DFT results

Formula; Case; Functional; Remark; Result
monoclinic hafnium oxide; lanthanum–sulfur complex (LaHf–SO), -1 charge state, on the oxygen site with 3 hafnium neighbors between 2.04 and 2.14 Å; DFT (r2SCAN); -; "O Bader charge averaged over 2 atoms of the type with the lower signed value among 2 types 2.3 Å from the defect center -1.34 e; Bader charge of one O atom 2.3 Å from the defect center (higher value of the 2 types at that distance) -1.29 e; Bader charge on a single Hf atom at 2.7 Å from the defect centre 2.54 e; Bader charge on a single O atom at 2.8 Å from the defect centre -1.29 e; Bader charge on a single Hf atom at 2.8 Å from the defect centre 2.53 e; Bader charge on a single O atom at 3.0 Å from the defect centre -1.29 e"
low-cristobalite SiO2 (101) facet terminated by single silanols at 4.9/nm²; "surface O atom (bonded to Si, and to Si of the adsorbate; 0.1 Å above the adsorbate-free surface's top heavy atom) beside the adsorbed product of the step O-SiH2(SiH3)* + O3 → O-SiH(SiH3)(OOOH)* (earlier: Si3H8 binds at O-H and loses SiH3 as SiH4), at a coverage of 0.61/nm²"; r2SCAN on r2SCAN+rVV10 geometries; the product may have lower forms; "Bader charge on O in the ground state -1.63 e; Bader charge on core-ionised O, counting the hole's positive charge -0.92 e"